Simulation summary

Compound; Space group; Method; Nearest neighbours (V–Cl) [Å]; Nearest neighbours (Li–Cl) [Å]; Nearest neighbours (Rb–Cl) [Å]
Rb2LiVCl6; C2/m; r2SCAN+U; 2.39; 2.53; 3.52